Computed values

formula  space group  case  theory  result
Hf3SnS8  P2/m  sheet, 2 layers  HSE06+D3(BJ)  calculated Eg (direct) 2.267 eV; directional harmonic mean hole mass ⟨1/mh*⟩⁻¹ 0.413 m0
MgKRbH₄(100) slab  I4mm  10.1 Å thick film  DFT (LDA)  ionization potential 3.39 eV
SnZn₅Sc₆(010) slab  Cmmm  21.3 Å thick film  DFT (LDA)  work function 3.87 eV
Al₃Ga₅P₂As₆  Pm  neutral P-on-Al antisite defect (site 3 of 3), 32-atom supercell  DFT (r2SCAN)  calculated energy gap between occupied and unoccupied states 0.000 eV